Formula	Symmetry	System	Method	Remark	Result
monoclinic (P21/c) ZrO₂ with Al on 3.12% and Y on 3.12% of cation sites and compensating vacancies on 1.56% of O sites	-	cell and ions relaxed to zero stress, single Zr₃₀AlYO₆₃ SQS cell	r2SCAN+rVV10	-	average Bader charge of Al 2.59 e; average Bader charge of Zr 2.68 e; average Bader charge of Y 2.24 e; average Bader charge of O -1.35 e
gas-phase dissociation As(NMe2)2 → As(NMe2) + NMe2	-	-	CCSD(T)//ωB97X-D3(BJ)	not checked against measurements; a ground state's spin is unsure	BDE at 0 K 2.38 eV
zinc blende SiGe	F4̄3m, No. 216	silicon vacancy defect, an ordered alloy, charge -3, spin 1/2, about C2v symmetry, nucleus: Si with 4 Ge at 2.40 to 2.42 Å, 6.32 Å from the atom with the most spin, mean of 2 alike	hybrid DFT (HSE06)	-	spin density integrated over the atom's Voronoi cell 0.017 electrons; s-projected spin magnetization within the atom's PAW sphere 0.001 electrons; integrated p spin density inside the atomic PAW sphere 0.006 electrons
reaction SiI3* → SiI2* + I* on Si-terminated ZrSi2(021) (axes c < a < b)	-	-	optB88-vdW//rev-vdW-DF2	the same calculation in rev-vdW-DF2 missed its lab check; no saddle, as the path falls straight to the products; the top lies below the separated reactants or products	forward barrier on the proposed reaction coordinate, measured from the adsorbed reactant -0.02 eV
decomposition of adsorbed cyclo[C(CH₂CH₃)(SiH₂)CHCHCHCH] to adsorbed cyclo[C(CH₂CH₃)(SiH)CHCHCHCH] and adsorbed H on Si-terminated IrSi(011) (cell axes b < a < c)	-	-	r2SCAN+rVV10//rev-vdW-DF2	not checked against measurements	energy change of the surface reaction, each species adsorbed on its own -0.13 eV
aqueous conversion of [Zn(SO3)(H2O)5] (octahedral, singlet, ligand bound by 1 O) to [Zn(SO3)(H2O)4] (octahedral, singlet, ligand bound by 2 O)	-	balanced by liquid water; ligand, in any protonation state: sulfite	ωB97M-V/SMD//B3LYP-D4 with 12 explicit outer waters and a learned potential's vibrations	not checked against measurements; unsure by about 10 kJ/mol	standard Gibbs free energy change at 25 °C 14.0 kJ/mol
rutile-type TiO₂	-	(101) film at -3% biaxial strain, space group P21/c, the ideal rutile cell's axes, single domain at 0 K and fixed strain	DFT (LDA)	the same calculation in r2SCAN+rVV10 missed its lab check; undoped rutile TiO2 comes out much too soft	out-of-plane differential permittivity averaged over fields from −1 to +1 MV/cm 214; out-of-plane induced polarization at 1 MV/cm 18.84 μC/cm2; stored energy density at an out-of-plane field of 1 MV/cm 8.80 J/cm³
cubic InP	F4̄3m, No. 216	Shockley partial of 30° character, Burgers vector 1/6⟨112⟩, line along ⟨110⟩, glide plane (111), core structure: glide set, unreconstructed, dipole array with cores 20 Å apart	HSE06 on r2SCAN geometries	the same calculation in r2SCAN missed its lab check; the cell has little or no gap, so it may not be converged; the structures' cores lie at unlike spacings	mean dislocation core energy difference from the lowest r2SCAN structure, averaged over In and P cores 0.076 eV/Å
hexagonal Ru	P6₃/mmc, No. 194	substitutional Rh solute on the Ru site at the (0001) growth fault (I1)	DFT (r2SCAN)	this method missed its lab check; the reference site may not be converged	Δγ per 1% of sites (dilute random solution estimate) -3.9 mJ/m²
amorphous HfO2 with 6.7 OH per nm²	-	inhibitor layer of benzaldehyde (bound by benzaldehyde → benzaldehyde*), 1.19 nm² cell	HSE06-D3(BJ)//r2SCAN+rVV10	r2SCAN+rVV10 missed its lab check on layers' densities and losses; one more molecule would fit; one patch of a glass that a learned potential made; this layer may not form	reaction energy per added molecule from 0 to 0.8 per nm² -1.44 eV; reaction energy per added molecule from 0.8 to 1.7 per nm² -0.80 eV
amorphous SiO₂ with 4.1 OH groups/nm²	-	C atom (in C11H24N3Zr; bonded to 3 H and N; C-N 1.44 Å; one of 2 alike) of reacted ZrCp(NMe2)3 (turned into C11H24N3Zr (with H from the slab, on O)), at a coverage of 0.69/nm²	r2SCAN ΔSCF on r2SCAN+rVV10 geometries	its lab check passed, but had no case like this; one small patch, and a learned potential made the glass; the surface is metastable, as it has a lower form; other products may be lower	C 1s core-level binding energy (CLBE, from the surface's pre-adsorption vacuum level, aligned to one measured peak) 290.40 eV
HF adsorbed on bare GaAs(110)	-	coverage 0.74 per nm², intact	HSE06-D3//r2SCAN+rVV10	the same calculation in r2SCAN+rVV10 missed its lab check	binding energy to the surface (negative if bound) -0.49 eV
trigonal Ta₂C	P3̄m1, No. 164	aluminum-on-tantalum substitution, Δμi ≤ 0 and vacancy E_f ≥ 0 as the only bounds on the rich limits, no limits from other compounds	PBEsol on r2SCAN geometries	not checked against measurements	defect formation energy of dissolved Al, Ta-rich chemical potentials, bulk Al reference 1.81 eV; defect formation energy of dissolved Al, C-rich chemical potentials, bulk Al reference 0.81 eV
gaseous IrCp(SMe2)⁺	-	doublet, cation of: (cyclopentadienyl)(dimethyl sulfide)iridium	ωB97X-D3(BJ)	-	stockholder (Hirshfeld) charge on Ir 0.21 e; Hirshfeld fragment charge of Cp 0.36 e; Hirshfeld charge on the dimethyl sulfide ligand 0.43 e; Hirshfeld Nα − Nβ for the Ir atom 0.69; Hirshfeld ρ_spin(Cp) 0.24; Hirshfeld spin population on the dimethyl sulfide ligand 0.08
R-type WS₂ homobilayer switching from AbA BcB to AbA CaC stacking by interlayer sliding	-	with -2% biaxial strain applied, stacking notation starts at the bottom, capitals mark anions	rev-vdW-DF2	not checked against measurements	cell parameter a (kept at the isolated-layer value, including the applied strain) 3.107 Å; change in the electrostatic potential rise from the vacuum below to the vacuum above 107.5 mV; switchable vertical polarization in 2D (half the absolute difference in areal dipole density between the two states) 0.476 pC/m; 2D elastic stiffness constant C11 of the monolayer 174.6 N/m; 2D elastic stiffness constant C12 of the monolayer 35.4 N/m
Pca2_1 HfO₂ (100) slab in vacuum (6 cation layers)	-	polar c direction, nothing adsorbed, each 51 Å² 1×2 cell with 1 O vacancy and 2 Al in place of Hf, Al in the second cation plane from the top	one-shot HSE06 on r2SCAN+rVV10 orbitals and geometries	the same calculation in r2SCAN+rVV10 missed its lab check; the doped film is only metastable; the doped film is only metastable with the dopants in the middle	E_seg (referenced to the film center, negative if favorable) -0.311 eV per Al